## gas-phase reaction SbH2(NHtBu) → SbH2 + NHtBu
ωB97M-V//PBE0-D3(BJ) results
remark: not checked against measurements
bond dissociation enthalpy at 298 K: 229.3 kJ/mol
Gibbs energy of reaction at 298 K and 1 bar: 177 kJ/mol
Gibbs energy of reaction at 500 K and 1 bar: 141 kJ/mol
Gibbs energy of reaction at 700 K and 1 bar: 106 kJ/mol